Computed values

Crystal, Space group, Case, Functional, Electronic DOS g(E_F) [states/eV per atom]
W, Im-3m, -, r2SCAN, 0.352
Mg2LiIr3In2, P-4m2, on the lattice of Mg2LiNi3In2, PBE, 0.252